First-principles data

Formula, System, Theory, Remark, Arrhenius activation energy of the reaction from the adsorbed state (250 °C) [eV], Log10 of the rate constant of the reaction from the adsorbed state in s⁻¹ (250 °C), Log10 of the reverse rate constant in s⁻¹ (250 °C), Log10 of the reaction probability per collision (250 °C)
methylated a-SiO2 (SiOCH model) with 2.8 Si-CH3 and 1.4 OH per nm², "reaction O-H* + Ru(C6H6)(chd) → O-Ru(C6H6)(chd·H)* (Ru(C6H6)(chd) = (benzene)(1,3-cyclohexadiene)ruthenium) at a full inhibitor layer of bis(dimethylamino)dimethylsilane (bound by SiMe2(NMe2)2 + H* → SiC4H12N* + C2H7N; 0.7 per nm²), 1.45 nm² surface unit cell, gas-phase pressure of 10 Pa", transition-state theory on optB88-vdW//r²SCAN+rVV10, not checked against measurements; a spectator ligand has slipped on or left its metal; one patch of a glass that a learned potential made; the slab may have a lower form; with estimated vibrations, 2.01, -7.8, -1.8, -18.2